## triclinic rubidium magnesium mercury iodide (Rb2MgHgI6) (space group P1, no. 1)
r²SCAN+rVV10 results
heat of formation: -1.11 eV per atom

## trigonal sodium thallium molybdenum bromide (NaTlMoBr6) (space group P-31c, no. 163)
r²SCAN+U+rVV10 results
heat of formation: -1.01 eV per atom

## tetragonal strontium silver gallium germanide (SrAgGaGe2) (space group I-4m2, no. 119)
r²SCAN results
heat of formation: -0.35 eV per atom

## orthorhombic calcium manganese oxide (Ca2MnO4) (space group Pbam, no. 55)
r²SCAN+U results
heat of formation: -2.74 eV per atom